- cation-codoped polar orthorhombic HfO2 containing Mg (6.25% of cation sites) and Mo (6.25% of cation sites), stress-free, one quasi-random Hf28Mg2Mo2O64 cell, uniform polarization reversal with oxygen crossing the cation planes, through Pbcm: DFT-r2SCAN (remark: not checked against measurements) barrier height for polarization switching 156.2 meV per formula unit, energy offset of the reversed-polarization state from the starting state, without dopant migration 3.9 meV per formula unit, switched charge density along c divided by two (Ps) 71.1 μC cm⁻²
- wurtzite AlN with In on 8.33% of the cation sites and Y on 8.33% of the cation sites, stress-free, one quasi-random Al40In4Y4N48 cell, lowest unconstrained path found for polarization reversal in 48 formula units: DFT-r2SCAN (remark: not checked against measurements) barrier height for polarization switching 79.7 meV per formula unit
- polar orthorhombic (Pca21) Hf0.5Zr0.5O2 with Sn on 6.25% of the cation sites, (111) film at -2% biaxial strain, one quasi-random Hf15Zr15Sn2O64 cell, uniform polarization reversal with the polar and spacer layers swapping roles: DFT-r2SCAN (remark: not checked against measurements) barrier height for polarization switching 42.9 meV per formula unit, energy offset of the reversed-polarization state from the starting state, without dopant migration -0.3 meV per formula unit, switched charge density along c divided by two (Ps) 54.9 μC cm⁻²
- Si/C co-substituted wurtzite Al0.75Sc0.25N (8.33% of cation sites Si, 8.33% of anion sites C), stress-free, one quasi-random Al32Sc12Si4C4N44 cell, lowest unconstrained path found for polarization reversal in 48 formula units: DFT (LDA) (remark: not checked against measurements) barrier height for polarization switching 82.7 meV per formula unit
- polar orthorhombic (Pca21) Hf0.5Zr0.5O2 with Ca on 6.25% of the cation sites and Ta on 12.5% of the cation sites, stress-free, one quasi-random Hf13Zr13Ta4Ca2O64 cell, uniform polarization reversal with oxygen crossing the cation planes, through Pbcm: HSE06 on r2SCAN+rVV10 geometries (remark: not checked against measurements) barrier height for polarization switching 171.7 meV per formula unit
- Be-Hf co-doped wurtzite GaN with 12.5% Be and 12.5% Hf on the cation sites, stress-free, one quasi-random Ga36Be6Hf6N48 cell, uniform polarization reversal through the layered hexagonal structure: DFT (LDA) (remark: not checked against measurements) barrier height for polarization switching 321.8 meV per formula unit, energy offset of the reversed-polarization state from the starting state, without dopant migration -1.3 meV per formula unit, switched charge density along c divided by two (Ps) 129.2 μC cm⁻²
- polar orthorhombic (Pca21) HfO2 with Ti on 12.5% of the cation sites, (001) film at 0% biaxial strain, one quasi-random Hf28Ti4O64 cell, uniform polarization reversal with oxygen crossing the cation planes, through Pbcm: DFT (LDA) (remark: not checked against measurements) barrier height for polarization switching 134.7 meV per formula unit, energy offset of the reversed-polarization state from the starting state, without dopant migration 0.0 meV per formula unit, switched charge density along c divided by two (Ps) 67.7 μC cm⁻²
- Li-P co-doped wurtzite GaN with 12.5% Li and 12.5% P on the cation sites, stress-free, one quasi-random Ga36Li6P6N48 cell, lowest unconstrained path found for polarization reversal in 48 formula units: DFT-PBEsol (remark: not checked against measurements) barrier height for polarization switching 86.2 meV per formula unit
- Pca2₁ HfO2 with 6.25% Ce on the cation sites, (001) film at +1% biaxial strain, one quasi-random Hf30Ce2O64 cell, uniform polarization reversal through the tetragonal structure: HSE06 on r2SCAN+rVV10 geometries (remark: not checked against measurements; the tetragonal structure is distorted) barrier height for polarization switching 69.2 meV per formula unit
- wurtzite ZnO with 25% Cd on the cation sublattice, (0001) film at 0% biaxial strain, one quasi-random Zn36Cd12O48 cell, uniform polarization reversal through the layered hexagonal structure: DFT-r2SCAN (remark: not checked against measurements) barrier height for polarization switching 226.7 meV per formula unit, energy offset of the reversed-polarization state from the starting state, without dopant migration 0.8 meV per formula unit, switched charge density along c divided by two (Ps) 78.6 μC cm⁻²
- wurtzite AlN with Zn on 8.33% of the cation sites and Zr on 8.33% of the cation sites, (0001) film at -2% biaxial strain, one quasi-random Al40Zn4Zr4N48 cell, uniform polarization reversal through the layered hexagonal structure: HSE06 on r2SCAN+rVV10 geometries (remark: not checked against measurements) barrier height for polarization switching 498.1 meV per formula unit
- polar orthorhombic (Pca21) HfO2 with Sc on 3.12% of the cation sites and P on 3.12% of the cation sites, stress-free, one quasi-random Hf30ScPO64 cell, uniform polarization reversal through the tetragonal structure: DFT-r2SCAN (remark: not checked against measurements; the tetragonal structure is distorted) barrier height for polarization switching 51.7 meV per formula unit, energy offset of the reversed-polarization state from the starting state, without dopant migration -0.8 meV per formula unit, switched charge density along c divided by two (Ps) 46.2 μC cm⁻²
- wz-Al0.75Sc0.25N alloyed with P at an anion fraction of 4.17%, stress-free, one quasi-random Al36Sc12P2N46 cell, lowest unconstrained path found for polarization reversal in 48 formula units: DFT (LDA) (remark: not checked against measurements) barrier height for polarization switching 78.0 meV per formula unit
- Mg-Zr co-doped wurtzite AlN with 8.33% Mg and 8.33% Zr on the cation sites, (0001) film at +3% biaxial strain, one quasi-random Al40Mg4Zr4N48 cell, lowest unconstrained path found for polarization reversal in 48 formula units: r2SCAN+rVV10 (remark: not checked against measurements) barrier height for polarization switching 63.8 meV per formula unit
- polar orthorhombic (Pca21) ZrO2 with Be on 3.12% of the cation sites and compensating vacancies on 1.56% of the O sites, (001) film at +2% biaxial strain, one quasi-random Zr31BeO63 cell, uniform polarization reversal with oxygen crossing the cation planes, through Pbcm: r2SCAN+rVV10 (remark: not checked against measurements) barrier height for polarization switching 142.5 meV per formula unit, energy offset of the reversed-polarization state from the starting state, without dopant migration 16.9 meV per formula unit, switched charge density along c divided by two (Ps) 73.7 μC cm⁻²
- polar Pca2₁ phase of ZrO2 with 6.25 cat.% Eu and compensating vacancies on 1.56% of O sites, stress-free, one quasi-random Zr30Eu2O63 cell, uniform polarization reversal with the polar and spacer layers swapping roles: HSE06 on r2SCAN+rVV10 geometries (remark: not checked against measurements) barrier height for polarization switching 20.4 meV per formula unit
- wurtzite ZnO with 41.7% Ca on the cation sublattice, stress-free, one quasi-random Zn28Ca20O48 cell, lowest unconstrained path found for polarization reversal in 48 formula units: HSE06 on r2SCAN+rVV10 geometries (remark: not checked against measurements) barrier height for polarization switching 24.5 meV per formula unit
- polar Pca2₁ ZrO2 with cation-site Ta and anion-site N fractions of 6.25% and 3.12% respectively, stress-free, one quasi-random Zr30Ta2O62N2 cell, uniform polarization reversal with oxygen crossing the cation planes, through Pbcm: DFT (LDA) (remark: not checked against measurements) barrier height for polarization switching 133.2 meV per formula unit, energy offset of the reversed-polarization state from the starting state, without dopant migration 4.7 meV per formula unit, switched charge density along c divided by two (Ps) 66.2 μC cm⁻²
- polar Pca2₁ phase of Hf0.25Zr0.75O2 with 6.25 cat.% Sc and compensating vacancies on 1.56% of O sites, stress-free, one quasi-random Zr23Hf7Sc2O63 cell, lowest unconstrained path found for polarization reversal in 32 formula units: DFT (LDA) (remark: not checked against measurements; its saddle is one of uniform reversal) barrier height for polarization switching 27.1 meV per formula unit
- polar Pca2₁ phase of HfO2 with 6.25 cat.% Y and compensating vacancies on 1.56% of O sites, (001) film at -1% biaxial strain, one quasi-random Hf30Y2O63 cell, lowest unconstrained path found for polarization reversal in 32 formula units: r2SCAN+rVV10 (remark: not checked against measurements; the path passes a structure below both polar states) barrier height for polarization switching 32.9 meV per formula unit
- polar Pca2₁ ZrO2 with anion-site N at 3.12% and charge-compensating O vacancies at 1.56% of the O sites, (111) film at -2% biaxial strain, Zr32O61N2 cell, uniform polarization reversal with the polar and spacer layers swapping roles: r2SCAN+rVV10 (remark: not checked against measurements) barrier height for polarization switching 51.7 meV per formula unit, energy offset of the reversed-polarization state from the starting state, without dopant migration 42.1 meV per formula unit, switched charge density along c divided by two (Ps) 54.1 μC cm⁻², spontaneous polarization in the film thickness direction 32.3 μC cm⁻²
- polar Pca2₁ phase of HfO2 with 3.12 cat.% Be and compensating vacancies on 1.56% of O sites, (111) film at 0% biaxial strain, one quasi-random Hf31BeO63 cell, lowest unconstrained path found for polarization reversal in 32 formula units: DFT (LDA) (remark: not checked against measurements) barrier height for polarization switching 40.8 meV per formula unit
- polar Pca2₁ phase of ZrO2 with 6.25 cat.% Ga and compensating vacancies on 1.56% of O sites, (001) film at -2% biaxial strain, one quasi-random Zr30Ga2O63 cell, uniform polarization reversal with oxygen crossing the cation planes, through Pbcm: DFT-r2SCAN (remark: not checked against measurements) barrier height for polarization switching 118.3 meV per formula unit, energy offset of the reversed-polarization state from the starting state, without dopant migration 11.7 meV per formula unit, switched charge density along c divided by two (Ps) 70.7 μC cm⁻²
- cation-codoped polar orthorhombic ZrO2 containing Sr (3.12% of cation sites) and W (3.12% of cation sites), stress-free, one quasi-random Zr30SrWO64 cell, uniform polarization reversal with oxygen crossing the cation planes, through Pbcm: DFT (LDA) (remark: not checked against measurements) barrier height for polarization switching 126.9 meV per formula unit, energy offset of the reversed-polarization state from the starting state, without dopant migration 0.1 meV per formula unit, switched charge density along c divided by two (Ps) 66.5 μC cm⁻²
- polar orthorhombic (Pca21) ZrO2 with N on 3.12% of the anion sites and H on 3.12% of the anion sites, stress-free, Zr32O60N2H2 cell, uniform polarization reversal with the polar and spacer layers swapping roles: r2SCAN+rVV10 (remark: not checked against measurements) barrier height for polarization switching 52.5 meV per formula unit, energy offset of the reversed-polarization state from the starting state, without dopant migration 37.2 meV per formula unit, switched charge density along c divided by two (Ps) 51.4 μC cm⁻²
- polar Pca2₁ phase of ZrO2 with 12.5 cat.% Y and compensating vacancies on 3.12% of O sites, (001) film at +2% biaxial strain, one quasi-random Zr28Y4O62 cell, lowest unconstrained path found for polarization reversal in 32 formula units: HSE06 on r2SCAN+rVV10 geometries (remark: not checked against measurements; a more distorted form of the stress-free polar phase is lower) barrier height for polarization switching 14.5 meV per formula unit
- B-La co-doped wurtzite AlN with 12.5% B and 12.5% La on the cation sites, stress-free, one quasi-random Al36B6La6N48 cell, uniform polarization reversal through the layered hexagonal structure: r2SCAN+rVV10 (remark: not checked against measurements) barrier height for polarization switching 283.6 meV per formula unit, energy offset of the reversed-polarization state from the starting state, without dopant migration -26.6 meV per formula unit, switched charge density along c divided by two (Ps) 128.7 μC cm⁻²
- polar Pca2₁ HfO2 with cation-site Y and anion-site H fractions of 6.25% and 3.12% respectively, stress-free, one quasi-random Hf30Y2O62H2 cell, uniform polarization reversal through the tetragonal structure: DFT (LDA) (remark: not checked against measurements) barrier height for polarization switching 70.8 meV per formula unit, energy offset of the reversed-polarization state from the starting state, without dopant migration 18.8 meV per formula unit, switched charge density along c divided by two (Ps) 52.6 μC cm⁻²
- Ca-Nb co-doped wurtzite GaN with 8.33% Ca and 4.17% Nb on the cation sites, stress-free, one quasi-random Ga42Ca4Nb2N48 cell, uniform polarization reversal through the layered hexagonal structure: DFT (LDA) (remark: not checked against measurements) barrier height for polarization switching 360.8 meV per formula unit, energy offset of the reversed-polarization state from the starting state, without dopant migration 4.1 meV per formula unit, switched charge density along c divided by two (Ps) 128.9 μC cm⁻²
- polar orthorhombic (Pca21) ZrO2 with Ti on 12.5% of the cation sites, (111) film at +2% biaxial strain, one quasi-random Zr28Ti4O64 cell, uniform polarization reversal with the polar and spacer layers swapping roles: HSE06 on r2SCAN+rVV10 geometries (remark: not checked against measurements; the polar phase is strongly distorted; the band's highest image may be no saddle) barrier height for polarization switching 13.6 meV per formula unit
- polar orthorhombic (Pca21) HfO2 with S on 1.56% of the anion sites, stress-free, Hf32O63S cell, uniform polarization reversal through the tetragonal structure: DFT (LDA) (remark: not checked against measurements; the tetragonal structure is no minimum here, so the path may pass by others) barrier height for polarization switching 93.3 meV per formula unit, energy offset of the reversed-polarization state from the starting state, without dopant migration 0.1 meV per formula unit, switched charge density along c divided by two (Ps) 58.8 μC cm⁻²
- polar Pca2₁ phase of HfO2 with 12.5 cat.% Y and compensating vacancies on 3.12% of O sites, (001) film at 0% biaxial strain, one quasi-random Hf28Y4O62 cell, uniform polarization reversal with oxygen crossing the cation planes, through Pbcm: DFT-r2SCAN (remark: not checked against measurements) barrier height for polarization switching 191.4 meV per formula unit, energy offset of the reversed-polarization state from the starting state, without dopant migration 23.3 meV per formula unit, switched charge density along c divided by two (Ps) 70.3 μC cm⁻²